First-principles data

| compound | space group | case | functional | remark | triply degenerate eigenvalue of the elastic dipole tensor (> 0 for dilatation of the crystal) [eV] |
|---|---|---|---|---|---|
| rock salt TaC | Fm-3m, #225 | Ag-for-Ta substitution | DFT (r2SCAN) | not checked against measurements | 7.8 |